DFT results

formula  symmetry  method  remark  enthalpy of formation [eV atom⁻¹]
AsLu4PSe3  P-6m2, no. 187  r2SCAN  -  -1.52
Nb2S3Se  P3m1, no. 156  PBE+D3(BJ)  -  -1.08
V2S3Se  P3m1  MACE-MPA-0 (machine-learned potential)  doubtful: it includes the strain energy of another functional's geometry  -0.79
NbRe3S4Se4  Pm, no. 6  PET-OMat-S (machine-learned potential)  doubtful: it includes the strain energy of another functional's geometry  -0.48